{"compound": "FeNbO4", "space_group": "C2/m", "method": "r²SCAN+U", "heat of formation [eV per atom]": -2.47}